| compound | symmetry | system | theory | remark | result | experiment |
|---|---|---|---|---|---|---|
| palladium diphosphide (PdP2) | C2/c | (100) surface plane, film thickness 5.9 Å | HSE06@PBE | doubtful: the step to a band edge, which was taken from another method's bands, may not hold here | computed energy gap 0.48 eV | bulk PdP2 (C2/c): band gap 0.65 eV |
| germanium(II) telluride (GeTe) | - | thin film exposing the (10-10) face, approx. thickness 7 Å, Se instead of the outermost Te | PBEsol | - | computed energy gap 0.00 eV | - |
| Nb3WS4Se4 | Cm | - | PBE+D3(BJ) | - | WSSe–NbSSe mixing energy (Cm endmembers as reference) 8.902 meV atom⁻¹ | - |
| HfTaC2(11-20) | R-3m | film thickness 4.8 Å | LDA | - | avg. NN distance rNN 2.165 angstrom; distance between the top and bottom atomic planes of the slab 3.146 angstrom; minimum interatomic distance 2.133 angstrom | - |
| InGa2P3(010) | Imm2 | film thickness 17.7 Å | PBE | doubtful: it includes the strain energy of another functional's geometry | specific surface energy 0.74 J/m2 | - |
| Be2Cr(10-10) | P63/mmc | film thickness 10.9 Å | MACE-MPA-0 (machine-learned potential) | - | specific surface energy 2.77 J/m2 | - |
| LaIn2Ga4 | Cmm2 | - | PBEsol | doubtful | DOS near EF (about ±0.4 eV) 0.236 states/eV per atom | - |
| Hf3SnSe8 | P-3m1 | - | LDA | - | enthalpy of formation -1.08 eV per atom | - |
| alumotantite (aluminum orthotantalate) | - | - | SevenNet-0 (machine-learned potential) | - | enthalpy of formation -2.96 eV per atom | - |
| Ga7AsSb6 | Cm | P incorporated on the Sb sublattice (site 3 of 6), 1-in-18 replacement | PBE | doubtful | DOS near EF (about ±0.4 eV) 0.049 states/eV per atom | - |
| Ni2SbPS6 | P31m | 2D slab, layer count 2 | rev-vdW-DF2 | - | avg. NN distance rNN 2.224 angstrom; distance between the outermost atomic planes 9.675 angstrom; average interlayer spacing 6.268 angstrom | - |
| Ti5Al2C3 | R-3m | In incorporated on the Al sublattice, In doping level: 25% | LDA | - | lattice parameter a 3.037 angstrom; unit cell dimension c 48.02 angstrom; avg. dopant–NN distance (12 neighbors) 3.000 angstrom; change in cell volume per atom 1.500 % | - |
| ordered NiSi0.5Ge0.5 | Pmc21 | - | PBE | - | mean Si–neighbor distance (6 nearest neighbors) 2.396 angstrom | - |
| SrCaTiSnO6 | Pmmm | - | LDA | - | computed energy gap 2.84 eV | - |
| ordered As2Se1.5S1.5 | - | 2D slab | r2SCAN | doubtful: it includes the strain energy of another functional's geometry | enthalpy of formation -0.13 eV per atom | - |
| Heusler MnNi2Sb | Fm-3m | (110) surface, 6.3 Å film | RPBE | - | total magnetic moment per atom 1.15 μB/atom | - |
| ordered Ga1.5Al1.5AsN2 | Cm | - | PBEsol | - | ρ 4.937 g/cm³; avg. NN distance rNN 2.016 angstrom; lattice parameter a 5.878 angstrom; lattice parameter b 10.32 angstrom; unit cell dimension c 5.497 angstrom; conventional unit cell angle β 90.27 degrees | - |
| BP | P63/mmc | sheet, 2 layers | rVV10 | - | cleaving energy 0.38 J/m2 | - |
| BaPd2As2 | P4/mmm | - | r2SCAN | - | DOS near EF (about ±0.4 eV) 0.450 states/eV per atom | - |
| ordered AlP0.5As0.5 | P-4m2 | neutral antisite P on the As sublattice, 32-atom cell, chemical potentials of the pure elements | r2SCAN | doubtful: it includes the strain energy of another functional's geometry | ΔEf -0.18 eV | - |
| ordered Zn0.75Cd0.25Te0.25Se0.5S0.25 | Cm | - | PET-OMAD-S (machine-learned potential) | - | Hill-averaged shear modulus GH 23.23 GPa; isotropic Young's modulus in the Voigt–Reuss–Hill (VRH) scheme 61.46 GPa; largest normal-mode wavenumber at the simulation cell's Brillouin-zone center 270.5 cm-1; Zn4TeSe2S–Cd4TeSe2S mixing energy (P-42m endmembers as reference) 10.56 meV atom⁻¹; polycrystalline Poisson's ratio ν (Hill average) 0.323; polycrystalline P-wave velocity 4.070 km/s | - |
| ordered GaP0.5Sb0.5(11-20) | P3m1 | film thickness 6.1 Å | SevenNet-0 (machine-learned potential) | - | specific surface energy 0.38 J/m2 | - |
| InGaSSe | R3m | sheet, 3 layers | PBEsol+D3(BJ) | - | cleaving energy 0.48 J/m2 | - |
| ScGaAl6N8 | C2/m | neutral N vacancy (next to 4 Al, 1 Ga and 1 Sc), 48-atom cell | PBEsol | doubtful | total magnetization of the cell 0.999 μB | - |
| MgCdPI | P3m1 | neutral antisite P on the I sublattice, biaxial ε∥ = -1%, (0001) plane in the ordered lattice's basis, cell size 36 atoms | PBE | doubtful: the moment doesn't fit the electron count, so bands are partly filled on this k-mesh | computed largest spacing between adjacent energy levels near the Fermi level 0.589 eV; computed energy of the lowest unoccupied state relative to the highest occupied state 0.000 eV | - |
| lanthanum orthoborate (LaBO3) | - | thin film exposing the (010) face, ca. 8 Å thick | WC | - | computed lowest direct band-gap energy E_dir 3.823 eV | - |
| Ag2PdSn | P21/m | - | PBEsol | - | minimum interatomic distance 2.757 angstrom | - |
| zinc-blende AlAs | F-43m | (110) surface, 6.1 Å film | r2SCAN | - | E_vac − E_CBM 5.03 eV | AlAs (F-43m): electron affinity 3.5 eV (300 K) |
| 2H-carborundum(10-10) | - | film thickness: 13.4 Å, termination: H | HSE06@PBE | - | E_vac − E_CBM 1.93 eV | - |
| CoCu | P2/m | (001) surface, 6.1 Å film | PBEsol | - | specific surface energy 1.98 J/m2 | - |
| TaWS2Se2 | P-6m2 | neutral W vacancy, 24-atom cell, chemical potentials of the pure elements | vdW-DF-C09 | doubtful: it includes the strain energy of another functional's geometry | ΔEf 6.07 eV | - |
| MnVO4 | Pmn21 | (100) surface, 4.3 Å film | MACE-MPA-0 (machine-learned potential) | - | specific surface energy 0.79 J/m2 | - |